First-principles data

## interfacial Cu in the Ir(111)/Al₂O₃(0001) coincidence interface (alpha polymorph of Al₂O₃, Al-terminated), optimal segregation site, A = 0.77 nm² per solute, coincidence lattice of 3:1 surface meshes, azimuthal rotation 30°, Al₂O₃ strained by -1.1% and -1.1%
r2SCAN results
remark: an idealized interface, with no sites tried inside the Al2O3
distance between the copper solute and its closest iridium neighbor: 2.65 Å
Q_Bader(Cu solute): 0.43 e
volume of the Voronoi polyhedron around the Cu solute: 13.8 Å^3